Calculated properties

Crystal & Space group & System & Method & DOS within ~0.4 eV of EF [states/eV per atom] \\
\hline
TaWN2 & P-6m2 & O substituting for N, 12.5% O & GGA-PBE & 0.425 \\
PdSeS & P213 & - & WC & 0.551 \\
trigonal MgGeNSb & No. 156 & - & DFT-LDA & 0.106 \\
monoclinic TaPt₃S₂Se₆ & No. 6 & substitutional P impurity at the S site (P_S) (next to 2 Pt and 1 Ta), substitution level 1/6 & GFN1-xTB (tight binding) & 0.330 \\